First-principles data

We ran rVV10 on a sheet of Li2RuBr6 in P-31m (2 layers) and found that its density of states within about 0.2 eV of the Fermi level is 0.616 states/eV per atom, its spin polarisation near the Fermi level is -99.61 % and its largest spin moment on one atom is 1.334 μB.

When the (100) surface plane of BaIrPtGa2 in P4/nmm (6.6 Å film) is calculated with DFT (r2SCAN) (remark: doubtful), the density of states within about 0.2 eV of the Fermi level is 0.432 states/eV per atom.

We ran DFT-PBEsol on AlB2-type VB2 in P6/mmm and found that its density of states within about 0.2 eV of the Fermi level is 0.396 states/eV per atom and its mean Fermi velocity is 5.007 10⁵ m/s.

When a (10-10)-oriented film of Mg2Co3Ga (about 8 Å thick (on the ordered crystal's own axes), with Cu for the outermost Co) is calculated with hybrid DFT (HSE06), the density of states within about 0.2 eV of the Fermi level is 0.334 states/eV per atom, the spin polarisation near the Fermi level is 3.43 % and the largest spin moment on one atom is 1.979 μB.